a monoclinic InGaO<sub>3</sub>(100) slab (slab thickness = 19.0 Å) was studied in DFT (PBEsol), where its specific surface energy equals 0.5 J/m^2. The (001) surface of rock-salt TiN (Fm-3m) (10.6 Å film) was studied in MEAM (force field), where its specific surface energy equals 2.3 J/m^2. a CoIr<sub>2</sub>(001) slab (C2/c) (slab thickness = 10.8 Å) was studied in DFT (PBEsol), where its specific surface energy equals 2.5 J/m^2. an In<sub>3</sub>Ga<sub>2</sub>PAs<sub>4</sub>(11-20) slab (R3m) (slab thickness = 6.3 Å) was studied in PET-OMat-S (machine-learned potential), where its specific surface energy equals 0.5 J/m^2.